beta-Mo2ZrO8; r2SCANh; magnetization M 0.00 μ_B/atom
Al2CuIr (P4/mmm, no. 123); r2SCAN+rVV10; magnetization M 0.00 μ_B/atom
Bi8La4Li3 (P-4m2, no. 115); r2SCAN+rVV10; magnetization M 0.00 μ_B/atom
CuSr2Si (R3m, no. 160); r2SCAN meta-GGA; magnetization M 0.00 μ_B/atom